crystal	space group	case	measured	functional	ab-plane electron-phonon resistivity at room temperature [μΩ-cm]	c-axis resistivity due to electron-phonon scattering at room temperature [μΩ-cm]	electron-phonon mass enhancement parameter λ	electronic MFP λ<sub>e</sub> (T = 300 K) [nm]
B2 CoAl	Pm-3m	+2% uniaxial strain along [001]	unstrained CoAl (Pm-3m): resistivity 16.6 μΩ cm	PBEsol	4.590	4.273	0.076	55.44
NiAs-type SnCu	-	-2% axial strain in the [0001] direction	-	PBEsol	4.943	6.635	0.323	17.20